4H-germanium (No. 194); r²SCAN; formation enthalpy: 0.00 eV per atom